Calculated properties

## monoclinic ordered Si0.5Ge0.5S2 (space group #7), (2,2) superlattice
PBEsol results
atomic volume: 22.5 A^3/atom